First-principles data

* amorphous SiO2 with a surface OH density of 4.1 nm⁻², etch step (*O)2SiF2 + PF3(g) → (*O)SiF3 + *OPF2 (PF3 breaking the Si-O back bond; once the site has reacted with 1 HF), at the silicon atom that originally has 1.57 and 1.58 Å Si-F bonds and 1.60 and 1.61 Å Si-O bonds, losing the 1.61 Å bond, 1.45 nm² per cell: HSE06-D3(BJ)//r2SCAN+rVV10 with a CCSD(T) cluster correction (remark: not checked against measurements; one patch of a glass that a learned potential made; one site of one small amorphous model; the surface is metastable, as it has a lower form) binding energy of the reactant to the surface (negative if bound) -0.56 eV, energy of reaction (infinitely separated reactants to product) -0.26 eV
* 4H-SiC(0001), with one OH on each top Si atom, reaction O-H* + HfCl4 → O-HfCl3* + HCl (first ligand exchange), 0.98 nm² cell: rev-vdW-DF2//r2SCAN+rVV10 (remark: not checked against measurements; on the hexagonally stacked one of this polytype's two terraces) binding energy before reaction (negative if bound) -0.84 eV, net reaction energy including product desorption, from separated reactants to separated products -0.84 eV, reaction energy from separated reactants to adsorbed products, before desorption -1.19 eV, energy needed to release the adsorbed product into the gas phase 0.35 eV